With HSE06 hybrid DFT, we obtain for Si7N9 in P21/m a theoretical band gap of 2.60 eV.

Calculations on ScCaAsSe in R3m with HSE06 hybrid DFT yield a theoretical band gap of 0.94 eV.

Calculations on IrReSi3 in Pbcn (temperature: 300) with r2SCAN meta-GGA yield a κ_L along the highest-κ direction at 300 K (r2SCAN, BTE) of 4.88 W/(m K), a directionally averaged lattice thermal conductivity κ_l at 300 K for a monoisotopic composition (Peierls–Boltzmann equation, r2SCAN) of 4.50 W/(m K), a relative weight of four-phonon processes in the scattering of heat-conducting phonons at 300 K (r2SCAN Boltzmann transport) of 10.0 %, a thermal-conductivity-weighted median phonon mean free path at 300 K from r2SCAN BTE calculations of 42.5 nm, a κ_L along a at 300 K (BTE, r2SCAN) of 3.90 W/(m K) and a lattice thermal conductivity along the b axis at 300 K (BTE, r2SCAN) of 4.57 W/(m K).

Calculations on Cs2(NO3)(N3) in P-421m with r2SCAN+rVV10 yield a volumetric mass density of 3.65 g/cm^3, a formation energy with respect to competing phases of 43 meV/atom and a cohesive energy of 4.00 eV atom⁻¹.

Calculations on the (301) face of Sn4AlInNa2 in P21 with r2SCAN+rVV10 yield a surface energy γ of 0.68 J/m2.

Calculations on NaCuO2 in Cmcm (temperature: 300) with Boltzmann equation in PET-MAD, on a structure that the potential relaxed and DFT didn't yield a mean phonon thermal conductivity κ_ph at 300 K from the Peierls-Boltzmann equation with a learned interatomic potential of 9.02 W/(m K), a maximum directional lattice thermal conductivity κ_lat at T = 300 K (BTE with MLIP force constants) of 18.44 W/(m K), a lowest directional lattice thermal conductivity at 300 K from the Boltzmann transport equation with a machine-learning interatomic potential of 4.05 W/(m K), a κ_L,max/κ_L,min at 300 K (MLIP, BTE) of 4.55, an average lattice thermal conductivity without isotope scattering at 300 K from the Boltzmann transport equation with a machine-learned interatomic potential of 9.10 W/(m K) and an average phonon linewidth as a percentage of frequency at 300 K from a BTE calculation with a machine learning potential (MLP) of 2.36 %.

Calculations on VCdAgO4 in Pnma with HSE06 hybrid DFT yield a theoretical band gap of 3.53 eV.

Calculations on B2 BeCu (spin-orbit: if heavy) with isotropic Eliashberg theory in r2SCAN yield an isotropic Eliashberg T_c (r2SCAN, SOC-corrected where applicable) of 0.0 K.

Calculations on In2BiS4 in P4/nnc with r2SCAN+rVV10 yield a volumetric mass density of 4.98 g/cm^3, a formation energy with respect to competing phases of 41 meV/atom and a cohesive energy of 3.50 eV atom⁻¹.

Calculations on Y4BS3 in Pm-3m with r2SCAN meta-GGA yield a cell volume per atom of 20.6 Å^3/atom.

Calculations on MoRu6Al5 in Immm with r2SCAN meta-GGA yield a line resistivity at 8 nm linewidth and 300 K (square cross-section, r2SCAN with any spin-orbit coupling correction) of 21.1 μΩ-cm, a Drude momentum relaxation time of electrons at 300 K in r2SCAN, with any spin-orbit coupling correction included of 24.4 fs, a phonon contribution to the resistivity at 77 K from Ziman's formula with the r2SCAN functional and any spin-orbit coupling (SOC) correction of 1.65 μΩ-cm, a r²SCAN intraband plasma frequency with spin-orbit coupling correction, if any of 3.76 eV, a d ln ρ_e-ph/dT at T = 300 K (r2SCAN, SOC-corrected where applicable) of 0.383 % per K and a resistivity anisotropy ρ_max/ρ_min (r2SCAN, with any spin-orbit correction) of 1.97.

With r2SCAN meta-GGA, we obtain for Mg13LuCaLiSe15S in R3m a volumetric mass density of 4.32 g/cm^3, a formation energy with respect to competing phases of 37 meV/atom and a cohesive energy of 3.78 eV atom⁻¹.